Computed values

HfO2 (Pca21), Ti on Hf's site, in its lowest form at each charge
functional: DFT-HSE06
remark: not checked against measurements
(0/−) thermodynamic transition level above the valence band edge: 3.71 eV
pressure derivative of the (0/-1) level position above the valence-band maximum: 16 meV/GPa
pressure coefficient of the (0/-1) transition level relative to the conduction band, as depth below the CBM: -7 meV/GPa

diamond cubic elemental silicon (Fd-3m), point defect Feᵢ
functional: DFT-HSE06
remark: a lower state may be missing; less sure for a partly filled d or f shell; this method missed its lab check
(+/0) thermodynamic transition level above the valence band edge: 0.70 eV
(+/0) thermodynamic transition level below the conduction band edge: 0.44 eV
expt.: Si (Fd-3m): defect level above the valence band = 0.385 eV (for Fe, donor (0/+), interstitial), defect level below the conduction band = 0.78873 eV (single crystal, for Fe, donor, neutral interstitial Fe, 0/+, lowest of three series (Fe+ core in ground level), transmission and photothermal ionization)